DFT results

With rev-vdW-DF2, we obtain for the reaction NH3* → NH2* + H* on Ru(10-15) precovered with 1.8 (EtCp) per nm² (1.69 nm² cell) a N-H separation at the saddle point for the dissociating bond of 1.44 Å, a magnitude of the imaginary vibrational wavenumber at the saddle point, slab kept rigid of 1226 cm^-1, a Bader charge on the adsorbate in the transition state (net) of -0.22 e and a ZPE correction to the forward barrier of -0.21 eV.